Ba2IrO4 (I4/mmm), N(O) (next to 1 Ir), 1/20 substitution by DFT (LDA) -> N(E) within ~0.4 eV of E_F 0.465 states/eV per atom
A15 Nb3Pt by DFT-PBEsol -> N(E) within ~0.4 eV of E_F 1.090 states/eV per atom
Pt3TeSe5 (P31m) by rev-vdW-DF2 -> N(E) within ~0.4 eV of E_F 0.309 states/eV per atom
CsCl-type PdMn, Pt(Mn), 1/16 substitution by DFT-r2SCAN -> N(E) within ~0.4 eV of E_F 0.444 states/eV per atom, degree of spin polarisation around E_F 1.97 %, net spin magnetisation per cell 4.761 μB, maximum local spin moment 4.192 μB
MoTeSe, nanosheet by revPBE -> N(E) within ~0.4 eV of E_F 0.267 states/eV per atom
δ′-Ti2N (I41/amd), neutral O interstitial, 30-atom cell by DFT-PBE -> N(E) within ~0.4 eV of E_F 0.472 states/eV per atom
ordered Si0.5Ge0.2Sn0.3 (R3m), P(Si) (site 3 of 5), with 6.67% phosphorus by revPBE -> N(E) within ~0.4 eV of E_F 0.135 states/eV per atom
VSn2 (Fddd) by DFT-r2SCAN -> N(E) within ~0.4 eV of E_F 0.636 states/eV per atom
rutile VO2 (P42/mnm), Cr substituting for V, 12.5% Cr by DFT-r2SCAN -> N(E) within ~0.4 eV of E_F 0.420 states/eV per atom, degree of spin polarisation around E_F 99.16 %, net spin magnetisation per cell 9 μB, maximum local spin moment 2.709 μB
ZrTaAlC (P-6m2), Hf substituting for Zr, 12.5% Hf by DFT-PBEsol -> N(E) within ~0.4 eV of E_F 0.354 states/eV per atom
Pt4Ni4Ge3Si5 (Pm), Co(Ni) (next to 4 Pt and 6 Si), 1/8 substitution by DFT-r2SCAN -> N(E) within ~0.4 eV of E_F 0.254 states/eV per atom
Si2CGe (P3m1) by revPBE -> N(E) within ~0.4 eV of E_F 0.133 states/eV per atom
HfWN2 (P-6m2), Nb(W), with 25% niobium by DFT-PBE -> N(E) within ~0.4 eV of E_F 0.174 states/eV per atom
NbWSe3Te (P3m1), neutral Nb-on-Te antisite, 24-atom cell by DFT (LDA) -> N(E) within ~0.4 eV of E_F 0.309 states/eV per atom
Nb3S4 (P63/m), V(S)^× (6-fold site), supercell size: 28 atoms by DFT-r2SCAN -> N(E) within ~0.4 eV of E_F 0.465 states/eV per atom
IrPdGe (P4/nmm), Zn(Pd), 1/8 substitution by LAK -> N(E) within ~0.4 eV of E_F 0.436 states/eV per atom